In4SSe5 (space group I-4m2) by r²SCAN => ρ_calc 5.38 g/cm^3, formation energy with respect to competing phases 16 meV/atom, E_coh 3.21 eV/atom
RhRuZn6 (space group Fm-3m) by r²SCAN => heat of formation -0.3 eV/atom
Al2As4BeGe (space group I-4) by r2SCAN+rVV10 => ρ_calc 4.27 g/cm^3, formation energy with respect to competing phases 17 meV/atom, E_coh 3.87 eV/atom
Al3CoTi2 (space group R-3m) by r²SCAN => heat of formation -0.4 eV/atom